Simulation summary

At the rev-vdW-DF2//r2SCAN+rVV10 level, the reaction ZrCp(NMe2)3 → Zr(C5H5)(NMe2)2* + NMe2* (ZrCp(NMe2)3 = (cyclopentadienyl)tris(dimethylamido)zirconium) at a full inhibitor layer of aniline (bound by aniline → C6H6N* + ½ H2; 4.5 per nm²), less one molecule per cell, on clean TiN(100) (1.78 nm² of surface per supercell) (remark: not checked against measurements) shows a saddle-point energy relative to the isolated reactants of 1.29 eV, an E<sub>TS</sub> − E<sub>IS</sub>, with the adsorbed state as initial state (IS) of 1.99 eV, a ΔE<sub>TS</sub> = E<sub>TS</sub>(with inhibitor) − E<sub>TS</sub>(without inhibitor), best site on each surface of 2.42 eV and a reaction energy before product desorption, relative to the separated reactants of -0.39 eV. At the transition-state theory on optB88-vdW//r2SCAN+rVV10 level, MoO2Cl2 adsorbed on a full inhibitor layer of (dimethylamino)dimethyl(3,3,3-trifluoropropyl)silane (bound by SiMe2(C2H4CF3)(NMe2) + H* → SiC5H10F3* + C2H7N; 2.1 per nm²) on amorphous SiO<sub>2</sub> surface with an OH density of 4.1 nm⁻² (1.45 nm² of surface per supercell) (remark: not checked against measurements; one patch of a glass that a learned potential made; the slab has a lower form; with estimated vibrations) shows a base-10 logarithm of the rate constant for desorption of the intact molecule in s⁻¹ at 250 °C of 11.4, a base-10 logarithm of the rate constant for desorption of the intact molecule in s⁻¹ at 400 °C of 12.5 and a base-10 logarithm of the rate constant for desorption of the intact molecule in s⁻¹ at 550 °C of 13.2. At the r2SCAN+rVV10 level, the reaction N-H* + MoCp2H2 → N-MoH(C5H5)2* + H2 (MoCp2H2 = bis(cyclopentadienyl)dihydridomolybdenum) at a full inhibitor layer of acetic acid (bound by AcOH + NH2* → C2H3O2* + NH3; 4.3 per nm²) on a-Si<sub>3</sub>N<sub>4</sub> slab terminated by NH<sub>2</sub> (4.3 nm⁻²) and NH (4.3 nm⁻²) (1.16 nm² of surface per supercell) (remark: a spectator ligand has slipped on or left its metal; an unconfirmed saddle; one patch of a glass that a learned potential made; the slab has a lower form) shows a reacting H–H distance in the transition state of 1.01 angstrom, a r‡(Mo–N) for the reacting atoms of 2.21 angstrom, a r‡(N–H) for the reacting atoms of 1.34 angstrom and a r‡(Mo–H) for the reacting atoms of 1.82 angstrom. At the r2SCAN+rVV10 level, the reaction Ru(tmm)(CO)3 → Ru(tmm)(CO)2* + CO* (Ru(tmm)(CO)3 = tricarbonyl(trimethylenemethane)ruthenium) at a full inhibitor layer of 1,3-diisopropylimidazol-2-ylidene (bound by IiPr → IiPr*; 1.3 per nm²) on clean Cu(111) surface (1.48 nm² of surface per supercell) (remark: not checked against measurements; the inhibitors move aside, over an unknown barrier; the top may be a constrained point on the way into the layer) shows a saddle-point energy relative to the isolated reactants of 0.29 eV and a ΔE<sub>TS</sub> = E<sub>TS</sub>(with inhibitor) − E<sub>TS</sub>(without inhibitor), best site on each surface of 0.91 eV.